Calculated properties

NaICl2 (P63/mmc), (11-20) face, 10.9 Å thick / HSEsol / ionization potential: 6.7 eV